Simulation summary

NbHfO₄ (Cmmm, #65), at 8 GPa
functional: DFT-r2SCAN
DOS near E_F (about ±0.2 eV): 0.414 states/eV per atom

B20 CoSi (P213), -3% biaxial strain in the (001) plane
functional: PET-OMat-S+D3(BJ) (machine-learned potential)
average volume per atom: 10.1 Å³ per atom